Calculated properties

We ran r²SCAN on Fr3RbTe2O8 (P-3m1, No. 164) and found that its mean Bader basin volume (Fr) is 41.3 Å³, its mean Bader basin volume (Rb) is 25.2 Å³, its mean Bader basin volume (Te) is 13.2 Å³ and its mean Bader basin volume (O) is 20.2 Å³. When BaCaNiF6 (P-31c, No. 163) is calculated with r²SCAN+U, the bulk modulus is 61 GPa.